First-principles data

Crystal	Space group	System	Method	Theoretical VBM–CBM gap [eV]	experimental value
monoclinic ordered In0.8Al0.1Ga0.1P0.6Sb0.4	C2	-	evGW@r2SCAN	0.7	-
rock salt gallium telluride(001)	Fm-3m	17.4 Å film	DFT-LDA	0.0	bulk GaTe (layered, C2/m): band gap = 1.8 eV (0 K)